DFT results

At the PBEsol level, the point defect Ge_Ga (site 4 of 7) in Ga7AlP2Sb6 (Cm) (substituted fraction x = 1/21) (remark: doubtful) shows a net magnetic moment of the simulation cell (spin only) of 0.909 Bohr magnetons.
According to PBEsol, the (001) surface of Mg3MoN3 (Cmcm) (8.9 Å film) has a theoretical electronic band gap of 0.00 eV.
At the r²SCAN+SOC level, Pd6Au2Ag(001) (C2/m) (7.9 Å thin film) shows a DOS within ~0.2 eV of EF of 1.111 states/eV per atom.
At the PBEsol level, the point defect Mo_i[0] in MoPd12 (Im-3) (supercell of 26 atoms, under palladium-rich conditions) shows a formation energy E_f of 2.33 eV.